Computed values

CrCo2Pd9 in P4/mmm / DFT-r2SCAN / elastic constant C11: 213 GPa / elastic constant C12: 164 GPa / elastic constant C13: 145 GPa / elastic constant C33: 219 GPa / elastic constant C44: 80.6 GPa / elastic constant C66: 92.0 GPa
HfPt8 in I4/mmm / DFT-r2SCAN / elastic constant C11: 383 GPa / elastic constant C12: 174 GPa / elastic constant C13: 219 GPa / elastic constant C33: 340 GPa / elastic constant C44: 110 GPa / elastic constant C66: 65.0 GPa
PdC6N4H8Cl2 in P-1 / r2SCAN+rVV10 / elastic constant C45: 2.2 GPa / elastic constant C46: 4.2 GPa / elastic constant C56: 1.3 GPa
SrGeO2S in Cmcm / DFT-r2SCAN / elastic constant C11: 145 GPa / elastic constant C12: 27.9 GPa / elastic constant C13: 29.5 GPa / elastic constant C22: 64.3 GPa / elastic constant C23: 44.5 GPa / elastic constant C33: 244 GPa
Ni3B in Pnma / DFT-r2SCAN / elastic constant C11: 330 GPa / elastic constant C12: 201 GPa / elastic constant C13: 225 GPa / elastic constant C22: 360 GPa / elastic constant C23: 189 GPa / elastic constant C33: 341 GPa
ordered Y3PTe1.5S0.5 in C2/m / r2SCAN+rVV10 / elastic constant C46: -9.7 GPa
BaRh2Al5 in Immm / DFT-r2SCAN / elastic constant C11: 105 GPa / elastic constant C12: 41.7 GPa / elastic constant C13: -7.3 GPa / elastic constant C22: 154 GPa / elastic constant C23: 40.3 GPa / elastic constant C33: 65.6 GPa
YRh2Ga2 in P4/nmm / DFT-r2SCAN / elastic constant C11: 181 GPa / elastic constant C12: 105 GPa / elastic constant C13: 121 GPa / elastic constant C33: 182 GPa / elastic constant C44: 24.8 GPa / elastic constant C66: 36.6 GPa
ErMoC2 in Pnma / DFT-r2SCAN / elastic constant C11: 369 GPa / elastic constant C12: 139 GPa / elastic constant C13: 145 GPa / elastic constant C22: 316 GPa / elastic constant C23: 150 GPa / elastic constant C33: 372 GPa
HoMoO4Cl in C2/m / DFT-r2SCAN / elastic constant C46: 5.0 GPa
ZrCuZn2 in Cmcm / DFT-r2SCAN / elastic constant C44: 57.5 GPa / elastic constant C55: 109 GPa / elastic constant C66: 40.5 GPa
C16H10Cl4O6Zn in P-1 / r2SCAN+rVV10 / elastic constant C24: -2.9 GPa / elastic constant C25: -2.0 GPa / elastic constant C26: -2.6 GPa / elastic constant C34: -2.7 GPa / elastic constant C35: 0.8 GPa / elastic constant C36: 1.2 GPa
Sc4NiAg3 in P4/mmm / DFT-r2SCAN / elastic constant C11: 133 GPa / elastic constant C12: 68.8 GPa / elastic constant C13: 82.7 GPa / elastic constant C33: 118 GPa / elastic constant C44: 45.3 GPa / elastic constant C66: 37.7 GPa
NbW4 in C2/m / DFT-r2SCAN / elastic constant C11: 454 GPa / elastic constant C12: 202 GPa / elastic constant C13: 210 GPa / elastic constant C22: 461 GPa / elastic constant C23: 204 GPa / elastic constant C33: 452 GPa
Ti6WIr5 in Cmmm / DFT-r2SCAN / elastic constant C44: 97.9 GPa / elastic constant C55: 98.0 GPa / elastic constant C66: 106 GPa
WFeSn in F-43m / DFT-r2SCAN / elastic constant C11: 365 GPa / elastic constant C12: 122 GPa / elastic constant C44: 66.0 GPa
Au(BF4)F in P4/n / DFT-r2SCAN / elastic constant C11: -1.3 GPa / elastic constant C12: 74.7 GPa / elastic constant C13: 4.9 GPa / elastic constant C33: 192 GPa / elastic constant C44: 3.8 GPa / elastic constant C66: -0.6 GPa
Sr2FeGaO5 in Cmc21 / r2SCAN+U / elastic constant C44: 61.9 GPa / elastic constant C55: 58.0 GPa / elastic constant C66: 67.9 GPa
CaCr6Ge6 in Amm2 / DFT-r2SCAN / elastic constant C11: 251 GPa / elastic constant C12: 36.0 GPa / elastic constant C13: 48.8 GPa / elastic constant C22: 155 GPa / elastic constant C23: 25.9 GPa / elastic constant C33: 160 GPa
Sc3ZrRh in C2/m / DFT-r2SCAN / elastic constant C11: 124 GPa / elastic constant C12: 56.6 GPa / elastic constant C13: 56.4 GPa / elastic constant C22: 144 GPa / elastic constant C23: 58.2 GPa / elastic constant C33: 114 GPa
La2Co2Sn2C in C2/m / DFT-r2SCAN / elastic constant C11: 107 GPa / elastic constant C12: 62.4 GPa / elastic constant C13: 51.7 GPa / elastic constant C22: 188 GPa / elastic constant C23: 71.6 GPa / elastic constant C33: 142 GPa
TlAlF4 in C2/c / DFT-r2SCAN / elastic constant C11: 83.8 GPa / elastic constant C12: 28.8 GPa / elastic constant C13: 33.5 GPa / elastic constant C22: 98.4 GPa / elastic constant C23: 30.8 GPa / elastic constant C33: 92.7 GPa
Ca2RhIr4B4 in Fmmm / DFT-r2SCAN / elastic constant C11: 403 GPa / elastic constant C12: 87.6 GPa / elastic constant C13: 103 GPa / elastic constant C22: 275 GPa / elastic constant C23: 123 GPa / elastic constant C33: 422 GPa
Ba6SbP3 in P21/m / r2SCAN+rVV10 / elastic constant C46: -0.3 GPa
Zr5TaN6 in C2/m / DFT-r2SCAN / elastic constant C44: 190 GPa / elastic constant C55: 190 GPa / elastic constant C66: 150 GPa / elastic constant C15: -56.4 GPa / elastic constant C25: 52.3 GPa / elastic constant C35: 2.5 GPa
C11H13N3O9Zn in P-1 / r2SCAN+rVV10 / elastic constant C45: 0.3 GPa / elastic constant C46: 1.3 GPa / elastic constant C56: 1.5 GPa
C14H16N8O4Pt in P-1 / r2SCAN+rVV10 / elastic constant C44: 4.8 GPa / elastic constant C55: 6.5 GPa / elastic constant C66: 5.9 GPa / elastic constant C14: 0.6 GPa / elastic constant C15: 0.9 GPa / elastic constant C16: 0.8 GPa
MgSnF4 in P-1 / DFT-r2SCAN / elastic constant C24: 9.9 GPa / elastic constant C25: 6.4 GPa / elastic constant C26: 4.6 GPa / elastic constant C34: -1.0 GPa / elastic constant C35: 15.7 GPa / elastic constant C36: 2.0 GPa
Sc5ZrP6 in C2/m / DFT-r2SCAN / elastic constant C11: 206 GPa / elastic constant C12: 54.3 GPa / elastic constant C13: 67.8 GPa / elastic constant C22: 206 GPa / elastic constant C23: 67.9 GPa / elastic constant C33: 192 GPa
Cs2KPaSe4 in P2/m / r2SCAN+rVV10 / elastic constant C11: 39.9 GPa / elastic constant C12: 13.5 GPa / elastic constant C13: 16.6 GPa / elastic constant C22: 56.4 GPa / elastic constant C23: 19.8 GPa / elastic constant C33: 55.4 GPa
Sc3AgAl2 in P4/mmm / DFT-r2SCAN / elastic constant C11: 115 GPa / elastic constant C12: 52.1 GPa / elastic constant C13: 79.0 GPa / elastic constant C33: 95.0 GPa / elastic constant C44: 76.4 GPa / elastic constant C66: 67.8 GPa
Sr16Ru15O48 in P-1 / DFT-r2SCAN / elastic constant C11: 286 GPa / elastic constant C12: 109 GPa / elastic constant C13: 113 GPa / elastic constant C22: 288 GPa / elastic constant C23: 107 GPa / elastic constant C33: 293 GPa